Calculated properties

AlN (aluminum nitride), B substitutional on Al adjacent to interstitial H, charge 0, spin 1/2, about Cs symmetry, nucleus: H with 1 N at 1.02 Å, part of the defect, 1.88 Å from the atom with the most spin | PBEsol on HSE06 geometries (remark: this charge is never the stable one) | A_iso(¹H) 4.60 MHz | axial component b of the ¹H hyperfine tensor (with A∥ = a + 2b) 7.07 MHz | spin-up minus spin-down electron count in the atom's Voronoi cell 0.028 electrons
Ga_Hf point defect close to the interface of amorphous HfO2 on amorphous In3GaZn2O8, 6-coordinated site (all O) in amorphous HfO2, 1.2 Å away from interface 2 | hybrid DFT (HSE06) (remark: one site in one model) | total spin magnetisation in charge state -1 0.00 Bohr magnetons | shortest interatomic distance from the Ga atom to a bonded neighbour, O, charge state -1 1.912 Å | IAO-based partial atomic charge on Ga at total charge -1 1.01 e
S migration (inward) at IrSi(011) (Si termination), b < a < c, S coverage 1.3 nm⁻², from the lowest-energy adsorption site to the lowest-energy site at depth ≤ 2.15 Å | RPBE + harmonic transition-state theory on rescaled rev-vdW-DF2 geometries and vibrations (remark: not checked against measurements; a whole plane shifted sideways, so it may depend on the slab's size; a lower route may have been missed; the saddle leads to a state with a displaced host atom) | rate constant at 200 °C expressed as log₁₀(k/s⁻¹) -33.0 | rate constant at 300 °C expressed as log₁₀(k/s⁻¹) -25.0 | rate constant at 400 °C expressed as log₁₀(k/s⁻¹) -19.4
indium aluminum phosphide InAlP2 [P-4m2], interstitial Li, at the chemical-potential limit giving the lowest formation energy, Δμ(Li) = -0.98 eV (elemental reference) | r²SCAN with HSE06 band edges (remark: a lower state may be missing; not checked against measurements) | E_f(q = +1, EF = E_VBM) -0.70 eV | formation energy with the Fermi level at midgap 0.44 eV
V2N (divanadium nitride) [P-31m], vacancy-mediated migration of Sn, V-site substitutional–vacancy pair, vacancy also on the V site | DFT (r2SCAN) (remark: this method missed its lab check) | activation energy for diffusion with a frozen-in vacancy concentration 2.17 eV
amorphous Ga-Zn oxide (Ga:Zn = 5:1), Ga atom (bonded to 4 O at 1.80 to 1.88 Å), defect-free, quenched sample 5 | LAK on r²SCAN geometries (remark: such values missed their lab check; a learned potential made the glass) | ⁷¹Ga C_Q 26.0 MHz
GaP (gallium phosphide), interstitial H, overall spin moment 1 μB when the defect charge is 0, 0 μB when it is -1, metastable arrangement when it is -1 | HISS (remark: one charge is never the lowest (negative U); such values missed their lab check) | Eem for electron capture at q = 0 (vertical, if radiative) 0.36 eV | optical ionization energy (vertical) for electron detrapping from charge -1 0.93 eV | vertical emission energy for radiative hole capture at charge state -1 1.61 eV | vertical photoionization energy for hole emission from charge state 0 2.19 eV
the second transition state in the aqueous cleavage of the Si-O bond of SiH(CH3)2-OSiH3 (a cluster model of a silylated oxide or low-k film) by OH⁻, 3 further explicit waters, etchant at 1 mol/L, associative path; at this point: Si-O breaks | ωB97M-V/SMD//B3LYP-D4 | bond order (Wiberg) of the Si–O linkage to the departing fragment 0.18 | IAO atomic charge at the Si centre 1.37 e | leaving O atom charge (IAO) -1.07 e
amorphous 1:2:1 indium-gallium-zinc oxide, 18 In atoms, pristine, quenched model 6 | LAK on r²SCAN geometries (remark: such values missed their lab check, which had only other elements; a learned potential made the glass) | absolute indium-115 quadrupolar coupling C_Q averaged over all indium atoms 215 MHz | average absolute nuclear quadrupole coupling constant (C_Q) of ¹¹⁵In for the 8 sites with 5-fold oxygen coordination 218 MHz | average absolute nuclear quadrupole coupling constant (C_Q) of ¹¹⁵In for the 9 sites with 6-fold oxygen coordination 216 MHz
bare GaAs(110), recoil ejection of Ga from the surface, kick 25° from the outward normal at a random open azimuth to the Ga atom, which has 3 Ga-As bonds to the surface and lies 0.66 Å below the highest atom, 1.35 nm² cell at 0 K | HSE06 on r²SCAN geometries (remark: not checked against measurements) | unrelaxed binding energy of Ga (cost of removal as a neutral atom, all atoms fixed) 5.75 eV
HfZrO4 (HZO) [Pc], Si substitutional on Hf adjacent to a W substitutional on Hf, polar orthorhombic phase, Hf and Zr in alternate (001) planes, charge -1, spin 3/2, about C1 symmetry, nucleus: Zr with 7 O at 2.05 to 2.28 Å, 3.42 Å from the atom with the most spin | r²SCAN on HSE06 geometries | spin-up minus spin-down electron count in the atom's Voronoi cell 0.017 electrons
amorphous SiO2 slab terminated with OH at an areal density of 4.1 nm⁻², etch step (*O)3SiF + ClF3(g) → (*O)2SiF2 + *OClF2 (ClF3 breaking the Si-O back bond), Si site with initial bond lengths Si-F 1.59 Å and Si-O 1.60, 1.61, 1.63 Å, breaking the 1.63 Å bond, 1.45 nm² cell | HSE06-D3(BJ)//r²SCAN+rVV10 (remark: not checked against measurements; one patch of a glass that a learned potential made; one site of one small amorphous model; the reference surface relaxed to a lower form; the surface is metastable, as it has a lower form) | reaction energy at the most favourable site found (product relative to separated reactants) -2.12 eV
C on O's site with added H near the interface of amorphous SiO2 on amorphous InGaZnO4, 4.0 Å into the amorphous InGaZnO4 from interface 1 | hybrid DFT (HSE06) (remark: one site in one model; the passivant doesn't stay bonded at the defect; its depth differs with its charge; this method missed its lab check) | isotropic hyperfine constant a_iso for C-13 on the atom carrying the most spin, charge state +6 143.7 MHz
4-atom Re cluster on β-Si3N4(10-10) with 4.5 NH2 and 4.5 NH per nm², lowest-lying isomer found, unreacted with the support | rev-vdW-DF2 (remark: the same calculation in r2SCAN+rVV10 missed its lab check; may include a change of the surface itself; rests on an intact structure that is metastable against reacting with the surface; the program warned about an electronic state) | single-atom removal energy, referenced to an isolated adatom on the surface 5.97 eV
the gas-phase ligand exchange CoCl2 + SiH2I2 → CoClI + SiH2ClI | CCSD(T)//ωB97X-D3(BJ) (remark: not checked against measurements; its basis overbinds saddles with such heavy atoms, so the barrier is probably too low) | ΔH‡(298 K) from separated reactants on the quartet surface 6.5 kJ/mol
diamond (carbon), O substitutional adjacent to a Sn substitutional, charge +1, spin 1/2, about Cs symmetry, nucleus: C with 4 C at 1.53 to 1.55 Å, 2.32 Å from the atom with the most spin, mean of 2 alike | PBEsol on HSE06 geometries | ¹³C isotropic hyperfine parameter a_iso 33.9 MHz | ¹³C anisotropic hyperfine parameter b (A∥ = a + 2b) 5.32 MHz | spin-up minus spin-down electron count in the atom's Voronoi cell 0.043 electrons
amorphous In-Zn-O with In:Zn = 1:2, O atom (of a hydroxyl; neighbours Zn at 1.97 Å (which has 4 O), Zn at 2.19 Å (5 O); H at 0.976 Å; 0.98 Å from the defect) at interstitial H (charge -1; as a hydroxyl; nearest metals Zn at 2.4 Å, Zn at 2.5 Å, Zn at 2.5 Å, Zn at 2.5 Å and In at 3.1 Å) | LAK on r²SCAN geometries (remark: such values missed their lab check; a learned potential made the glass; it may ionize in a larger cell; metals trap two of the electrons, and in HSE06 such forms are almost never as stable as charge +1; includes a lasting rearrangement of the glass) | ¹⁷O C_Q -5.83 MHz | asymmetry parameter η of the electric field gradient tensor 0.60
clean (0001) surface of hexagonal La2O3, surface O atom (bonded to 3 La, and to Hf of the adsorbate; 0.4 Å above the adsorbate-free surface's top heavy atom) beside intact adsorbed HfCl4, areal coverage of 0.83 per square nanometer | r²SCAN on r²SCAN+rVV10 geometries | ground-state Bader charge of O -1.29 e
amorphous 3:2:1 indium-gallium-zinc oxide, O atom (of a hydroxyl; neighbours Ga at 2.02 Å (which has 5 O), In at 2.17 Å (6 O), In at 2.21 Å (6 O); H at 0.994 Å; 0.99 Å from the defect) at interstitial H (charge +1; as a hydroxyl; nearest metals Ga at 2.4 Å, Ga at 2.6 Å, Ga at 2.6 Å, In at 2.6 Å and In at 2.9 Å) | DFT (r2SCAN) (remark: not checked against measurements; a learned potential made the glass; without the cell's charged background, about 0.2 eV higher per unit of positive charge; with the core hole its sign may differ) | O 1s XPS binding energy shift (initial-state approximation) referenced to the mean of all O sites in the defect-free film 1.32 eV | O 1s binding energy shift without final-state effects, relative to the same atom in the absence of the defect 1.41 eV
elementary step CpH* → (Cp)* + H* on the Al termination of Ni2Al3(10-11) | optB88-vdW//rev-vdW-DF2 (remark: the same calculation in rev-vdW-DF2 missed its lab check) | barrier height from the adsorbed reactant to the transition state 0.73 eV | transition-state energy relative to the gas-phase reactant -1.29 eV
F-terminated m-HfO2(-111) (18.3 F nm⁻²), ligand transfer F* + TiCl4 → Cl* + TiFCl3, which hands Cl to a top Hf atom (originally bonded to 5 F and 3 O; already with 2 Cl in place of as many F; already 2.8 Å from its original site), 1.31 nm² surface cell | RPBE//r²SCAN+rVV10 (remark: not checked against measurements; the starting surface has a lower form; the surface is metastable, as it has a lower form) | net reaction energy including product desorption, relative to the separated reactants 0.60 eV | final-state energy before desorption, relative to the separated reactants 2.27 eV | energy of reaction from isolated reactants to desorbed products, with the surface in its most stable structure found 0.06 eV
the reaction SiH4* + F* → SiH3* + HF* on Ru(0001) precovered with 11.8 F per nm², 1.02 nm² cell | RPBE//rev-vdW-DF2 (remark: the barrier may be too high, as the path starts above the reactants' lowest state; only an estimate, as no saddle converged) | Ea relative to separately adsorbed reactants 1.72 eV
the aqueous cleavage of the Si-N bond of Si(NHSiH3)F2-NHSiH3 (a cluster model of silicon nitride) by H2F3⁻, 3 further explicit waters, etchant at 1 mol/L, associative path | ωB97M-V/C-PCM//B3LYP-D4 (remark: this method missed its lab check) | ΔG(separated reactants → adduct IM3) at 25 °C -19.6 kJ/mol | ΔG for forming the fourth intermediate, an adduct, from the isolated reactants at 25 °C -60.7 kJ/mol | G_rel of the product complex (25 °C, reference: infinitely separated reactants) -91.9 kJ/mol
an adlayer of atomic C on Rh(100), 1.16 nm² cell | rev-vdW-DF2 | average formation energy per adsorbate at a coverage of 0.9 nm⁻², relative to gas-phase CH4 and H2 0.63 eV | average formation energy per adsorbate at a coverage of 3.4 nm⁻², relative to gas-phase CH4 and H2 0.70 eV | average formation energy per adsorbate at a coverage of 5.2 nm⁻², relative to gas-phase CH4 and H2 0.83 eV | average formation energy per adsorbate at a coverage of 6.9 nm⁻², relative to gas-phase CH4 and H2 0.91 eV | average formation energy per adsorbate at a coverage of 8.6 nm⁻², relative to gas-phase CH4 and H2 1.10 eV | average formation energy per adsorbate at a coverage of 10.3 nm⁻², relative to gas-phase CH4 and H2 1.21 eV